Computed values

Task: estimate the rev-vdW-DF2 result for Bi3ScSe4Te2 [Cm, #8].
Answer: formation energy -0.61 eV/atom

Task: estimate the LDA result for WSrBa2O6 [C2/m, #12].
Answer: average volume per atom 15.2 A^3/atom

Q: What does MACE-MPA-0 (machine-learned potential) give for Zr6GeSb [Pm-3]?
A: The longitudinal sound speed in the polycrystalline material is 4.934 km/s, the shear sound speed (polycrystalline) is 2.700 km/s and the elastic Debye temperature θD is 326.0 K.

Task: estimate the PET-OMAD-S (machine-learned potential) result for SnZnAgNaS4 [I-4, #82] (+3% biaxial strain in the (100) plane, other dimensions held).
Answer: total energy per atom referenced to zero strain 13.21 meV/atom and average in-plane stress (tensile positive) 2.850 GPa